Calculated properties

According to HISS+SOC, the (010) surface of cotunnite HfO2 in Pnma (4.9 Å film) has a valence band maximum below the vacuum level of 9.3 eV.

According to TASK, the (110) surface of ULi₄O₅ in I4/m, tetragonal (18.9 Å film) has a valence band maximum below the vacuum level of 5.4 eV.

At the hybrid DFT (HSE06) level, a neutral molybdenum antisite on the selenium site (site 3 of 4) in a sheet of Mo₃WSe₄Te₄ (72-atom cell) (remark: doubtful) shows a valence band maximum below the vacuum level of 5.4 eV.

According to hybrid DFT (HSE06), the (100) surface of In2AlN2As in Imm2 (3.7 Å film) has a valence band maximum below the vacuum level of 5.9 eV.

According to AM05, the (001) surface of Mg₂C₃ in Pnnm, orthorhombic (3.7 Å film) has a valence band maximum below the vacuum level of 3.6 eV.

At the DFT (r2SCAN) level, the (11-20) surface of Mg₂CaS₃ in P-3m1, trigonal (9.4 Å film) shows a valence band maximum below the vacuum level of 4.9 eV.

According to hybrid DFT (HSE06), the (110) surface of Rb4HfTe4 in I-42m (15.7 Å film) has a valence band maximum below the vacuum level of 4.6 eV.

At the hybrid DFT (HSE06) level, the (010) surface of HfLa₂CaO₆ in P2₁/c, monoclinic (9.0 Å film) shows a valence band maximum below the vacuum level of 6.2 eV.

At the r2SCAN+D3(BJ) level, a sheet of Sb2SSe2 in R-3m (1 layer) shows a valence band maximum below the vacuum level of 5.6 eV.

According to DFT (r2SCAN), a free-standing 2D crystal of VTeSe₄ has a valence band maximum below the vacuum level of 5.2 eV.

At the DFT (LDA) level, a free-standing 2D crystal of ZrOTe in P4/nmm, tetragonal (1 layer) shows a valence band maximum below the vacuum level of 5.4 eV.

At the HSE12s level, the (11-20) surface of Cu₂ThP₂ in P-3m1, trigonal (7.9 Å film) shows a valence band maximum below the vacuum level of 3.9 eV.

According to rVV10, a free-standing 2D crystal of Sb₂SeTe₂ in P-1, triclinic (2 layers) has a valence band maximum below the vacuum level of 5.1 eV.

At the HSE03+SOC level, the (001) surface of CuAuSeS₃ in P2₁/m, monoclinic (22.9 Å film) shows a valence band maximum below the vacuum level of 5.5 eV.

At the r2SCAN+rVV10 level, the (11-20) surface of La2LuScO6 in P3m1 (3.7 Å film) shows a valence band maximum below the vacuum level of 4.1 eV.

According to r2SCAN+D3(BJ), a sheet of Y2CI2 in P-3m1 (3 layers) has a valence band maximum below the vacuum level of 5.3 eV.

According to DFT (r2SCAN), the (11-20) surface of Zn₂TlRbSb₂ in P-3m1, trigonal (9.0 Å film) has a valence band maximum below the vacuum level of 4.0 eV.

At the HISS level, the (100) surface of CuLaO₃ in P2₁/c, monoclinic (12.8 Å film) shows a valence band maximum below the vacuum level of 6.0 eV.

At the r2SCAN+rVV10 level, a sheet of HfZr2TiS8 in Pm (1 layer) shows a valence band maximum below the vacuum level of 6.6 eV.

According to DFT (r2SCAN), a (110)-oriented film of ZnCd₂Se₃ (about 8 Å thick ({21-30} on the underlying hexagonal axes), with S for the outermost Se) has a valence band maximum below the vacuum level of 6.1 eV.

At the PBEsol+D3 level, the (110) surface of NaO in Cmce (8.6 Å film) shows a valence band maximum below the vacuum level of 2.8 eV.

According to hybrid DFT (HSE06), the (11-20) surface of MgPb3S4 in R-3m (8.1 Å film) has a valence band maximum below the vacuum level of 5.3 eV.

At the DFT (LDA) level, the (0001) surface of Ag₂SrS₂ in P-3m1, trigonal (13.8 Å film) shows a valence band maximum below the vacuum level of 4.9 eV.

According to DFT (r2SCAN), the (11-20) surface of MnKSbI₆ in P312, trigonal (3.8 Å film) (remark: doubtful: a label or description may not fit the structure that was computed) has a valence band maximum below the vacuum level of 6.2 eV.